{"compound": "CdCaO2", "space_group": "P3_121", "method": "r2SCAN", "ΔH_f [eV/atom]": -2.07}
{"compound": "HgCdZn2S3Se", "space_group": "Pm", "method": "MACE-MPA-0 (machine-learned potential)", "ΔH_f [eV/atom]": -0.58}
{"compound": "In4Cu2Fe", "space_group": "I4/mmm", "method": "optB86b-vdW", "remark": "not the ground state; doubtful: it includes the strain energy of another functional's geometry", "ΔH_f [eV/atom]": 0.14}
{"compound": "LaLiOSe", "space_group": "P4/nmm", "method": "HSE06", "remark": "doubtful: it includes the strain energy of another functional's geometry", "ΔH_f [eV/atom]": -2.60}